formula  symmetry  system  theory  remark  result
CoPtNi2  I4/mmm  (100) surface, 5.4 Å film  optB88-vdW  doubtful  density of states within about 0.2 eV of the Fermi level 1.470 states/eV per atom
Fe1 Sc1 Si1  P4/nmm  (100) surface, slab thickness = 9.7 Å  rMS-RPBEl  -  density of states within about 0.2 eV of the Fermi level 0.772 states/eV per atom; spin polarisation near the Fermi level -25.56 %; largest spin moment on one atom 1.649 μB
Al6 Co3 Ni2 Rh1  C2/m  (001) surface, slab thickness = 18.3 Å  HSEsol  -  density of states within about 0.2 eV of the Fermi level 0.215 states/eV per atom; spin polarisation near the Fermi level 19.16 %; largest spin moment on one atom 1.580 μB
Sc6 Se5 Zn1  C2/m  (010) surface, slab thickness = 11.4 Å  r2SCAN  -  density of states within about 0.2 eV of the Fermi level 0.481 states/eV per atom
Mo1 Ni3  P63/mmc  -  LDA  -  density of states within about 0.2 eV of the Fermi level 1.060 states/eV per atom
Pd4 V1 W1  P4/mmm  (110) surface, slab thickness = 7.7 Å  HSE06  -  density of states within about 0.2 eV of the Fermi level 0.621 states/eV per atom
In1 La1 Mg1 Zn2  I-4m2  (100) surface, slab thickness = 8.8 Å  r2SCAN  doubtful  density of states within about 0.2 eV of the Fermi level 0.565 states/eV per atom
La1 N1 Rh2 Si2  I4/mmm  (100) surface, slab thickness = 4.0 Å  r2SCAN  -  density of states within about 0.2 eV of the Fermi level 0.511 states/eV per atom
Mo2Rh2Pt5  C2/m  (100) surface, 4.1 Å film  HSE06  -  density of states within about 0.2 eV of the Fermi level 0.825 states/eV per atom
CeOs2Si2  I4/mmm  -  BEEF-vdW  -  density of states within about 0.2 eV of the Fermi level 1.301 states/eV per atom
LaNiSnSi  Cmcm  (001) surface, 4.3 Å film  SOGGA  -  density of states within about 0.2 eV of the Fermi level 1.135 states/eV per atom
CaLaSe2  I41/amd  (001) surface, 11.9 Å film  PBEsol  doubtful: the k-mesh, or the interpolation on it, may be too coarse  density of states within about 0.2 eV of the Fermi level 0.359 states/eV per atom
Zr4TiZn  Cmmm  (100) surface, 10.8 Å film  PBEsol  -  density of states within about 0.2 eV of the Fermi level 1.496 states/eV per atom
Ge1 Mn2 Ta1  Fm-3m  (110) surface, slab thickness = 4.2 Å  WC  -  density of states within about 0.2 eV of the Fermi level 0.963 states/eV per atom; spin polarisation near the Fermi level -7.84 %; largest spin moment on one atom 2.660 μB
Cu2 Rh1 Sc3  -  (10-10) slab, film thickness ~8 Å, {211}-oriented with respect to the parent cubic axes, Ag in place of the outermost Cu  HISS+SOC  -  density of states within about 0.2 eV of the Fermi level 0.589 states/eV per atom
Al1 Ru3 Sc2  Cmmm  (100) surface, slab thickness = 8.7 Å  HSE06  doubtful  density of states within about 0.2 eV of the Fermi level 0.418 states/eV per atom
Cu2 In2 Sb1  C2/m  -  TASK  -  density of states within about 0.2 eV of the Fermi level 0.286 states/eV per atom
Au3 Sc1  Pmmn  (001) surface, slab thickness = 14.9 Å  rSCAN  -  density of states within about 0.2 eV of the Fermi level 0.438 states/eV per atom
TaIr  -  (101) film, about 11 Å thick ({210} on the underlying cubic axes), with Rh for the outermost Ir  mBEEF  -  density of states within about 0.2 eV of the Fermi level 0.907 states/eV per atom
Ag1 Al1 Zr1  Cmcm  -  PBEsol  -  density of states within about 0.2 eV of the Fermi level 0.441 states/eV per atom; shear modulus (Hill average) 51.38 GPa; Young's modulus (Hill average) 134.3 GPa; Poisson's ratio (Hill average) 0.307; longitudinal speed of sound in a polycrystal 5.144 km/s; transverse speed of sound in a polycrystal 2.716 km/s
B1 Ga1 Mo2  P63/mmc  -  LDA  -  density of states within about 0.2 eV of the Fermi level 0.525 states/eV per atom
Sc2NiIn  P4/mmm  (110) surface, 6.7 Å film  PBEsol  doubtful  density of states within about 0.2 eV of the Fermi level 0.800 states/eV per atom
Al2 Cu2 Ni1  Cm  (010) surface, slab thickness = 3.5 Å  r2SCAN+rVV10  doubtful  density of states within about 0.2 eV of the Fermi level 0.328 states/eV per atom
Mo1 Ta5  P-3m1  (10-10) surface, slab thickness = 12.0 Å  r2SCAN  -  density of states within about 0.2 eV of the Fermi level 1.209 states/eV per atom